Calculated properties

compound & space group & case & theory & result \\
\hline
BiSb₅Se₃Te₆ & P1 & Cd incorporated on the Sb sublattice (Cd_Sb) (site 5 of 5), 1 in 10 & r²SCAN+rVV10 & substitution energy -0.29 eV \\
LiNbS3 & R3c & (11-20) surface, 12.6 Å film & DFT-PBE & ionization energy 6.09 eV \\